Calculations on Fe3O4 (space group Imma) with HSE06 yield a band gap by HSE06 of 0.81 eV.
With BEEF-vdW, we obtain for CaEuNH (space group R3̄m, no. 166) (remark: the magnetic order is undecided) a net magnetic moment of 1.8 μB/atom.